First-principles data

r²SCAN predicts that Ca3HfPt4 (P4/mmm) has a K0 of 92 GPa.

r²SCAN+U predicts that trigonal Ba2NiPtO6 (P-3m1) has an energy above the hull (EAH) of 14 meV atom⁻¹, a D_calc of 7.25 g cm⁻³ and a ΔHf (incl. SOC) of -1.845 eV atom⁻¹.

r²SCAN+rVV10 predicts that GdDyCCl2 (P3m1) has a me* of 0.43 m₀.

r²SCAN gives orthorhombic RuRhP (Pnma) an average interband dielectric loss factor ε″ over the 800–2500 nm band of 48.